Task: estimate the r2SCAN on r2SCAN+rVV10 geometries result for a surface Ge atom (bonded to 3 Ge, and to S of the adsorbate; 0.6 Å below the adsorbate-free surface's top heavy atom) beside intact adsorbed EtSH on clean Ge(100)-p(2×2) with buckled dimers (surface coverage 0.78 nm⁻²).
Answer: net Bader charge of the germanium atom in the ground state 0.14 e and net Bader charge of the core-ionized germanium atom, core-hole charge included -0.08 e